We ran evGW0@PBEsol on Li2InGaSe4 [I-42m] and found that its calculated lowest direct band-gap energy E_dir is 1.855 eV.
We ran HSE06+D3(BJ) on triclinic C7H9NO2S [P1] and found that its calculated lowest direct band-gap energy E_dir is 5.139 eV.
We ran DFT (LDA) on C2As2F12N2Te4 [P21/c] (at 2 GPa) and found that its calculated lowest direct band-gap energy E_dir is 1.441 eV.
We ran DD-PBE0 on C22H32Te4 [P-1] and found that its calculated lowest direct band-gap energy E_dir is 2.362 eV.